Simulation summary

* CCF3 adsorbed on Ir(111) precovered with 5.8 O per nm², 1.03 nm² cell: rev-vdW-DF2 d_min(C–Ir), adsorbate C to surface Ir 2.01 Å, r(C–C) within the adsorbate 1.51 Å, adsorbate C–F bond length 1.35 Å